Calculated properties

an O vacancy with added H near the interface of orthorhombic HfO₂(100) on amorphous SiO₂ (located 0.7 Å inside the orthorhombic HfO₂ layer from interface 1) was studied in TASK (remark: one site in one model; a metastable level in HSE06; the passivant doesn't stay bonded at the defect; its depth differs with its charge; the same calculation in HSE06 missed its lab check), where its E_t − E_V (+2/+1, o-HfO₂) equals 0.92 eV.
Within r²SCAN+rVV10, a ferroelectric Pca2_1 ZrO₂(111) film sandwiched between Ru(0001) electrodes under short-circuit conditions (6 cation planes thick, hcp Ru strained to fit the film, abrupt single-domain model, polarization counted from cubic fluorite, polarized from bottom to top, with one O vacancy just above cation plane 1 from the bottom (by its place in the cubic fluorite), on a site that is fourfold in the bulk, one per 46 Å², neutral cell, planes counted from the interface that the polarization points away from) (remark: not checked against measurements) is found to have a defect-induced Δ(E_band − E_F) in cation plane 1 of 0.27 eV, a defect-induced Δ(E_band − E_F) in cation plane 2 of -0.17 eV, a defect-induced Δ(E_band − E_F) in cation plane 3 of -0.11 eV, a defect-induced Δ(E_band − E_F) in cation plane 4 of -0.06 eV, a defect-induced Δ(E_band − E_F) in cation plane 5 of -0.03 eV and a defect-induced Δ(E_band − E_F) in cation plane 6 of 0.00 eV.